Calculated properties

- α-Al2O3 (R-3c), (0001) surface, 6.5 Å film: r2SCAN+D4 theoretical Eg (direct) 6.001 eV [expt.: bulk Al2O3 (α, R-3c): band gap = 8.7 eV (single crystal)]
- Al6O (R-3m), N substituting for O, 1 in 4: HSE06 theoretical electronic gap between occupied and empty levels 0.000 eV
- Ta2O5 (tantalum(V) oxide) (Cmmm, #65): r2SCAN theoretical bandgap 2.69 eV [expt.: Ta2O5 (phase not stated): band gap = 3.9 eV]
- w-indium(III) nitride, substitutional carbon on the nitrogen site (C(N)), under -1.5% of biaxial strain in the (0001) plane, 1 in 18: LDA (remark: doubtful: it includes the strain energy of another functional's geometry) substitution energy 3.75 eV